Simulation summary

* PdSb2F12 (P-1): r2SCAN+rVV10 mean phonon frequency (Pd) 184 cm-1, mean phonon frequency (Sb) 237 cm-1, mean phonon frequency (F) 327 cm-1
* ZrHfO$_4$ (Cmmm, orthorhombic): r²SCAN mean phonon frequency (Hf) 153 cm-1, mean phonon frequency (Zr) 219 cm-1, mean phonon frequency (O) 433 cm-1
* SnMnCu$_2$Te$_3$S (Cm, monoclinic): r2SCAN+rVV10 mean phonon frequency (Cu) 120 cm-1, mean phonon frequency (Mn) 154 cm-1, mean phonon frequency (Sn) 129 cm-1, mean phonon frequency (Te) 112 cm-1, mean phonon frequency (S) 251 cm-1
* CaBa$_2$Te$_3$ (P-3m1, trigonal): r2SCAN+rVV10 mean phonon frequency (Ba) 85 cm-1, mean phonon frequency (Ca) 144 cm-1, mean phonon frequency (Te) 86 cm-1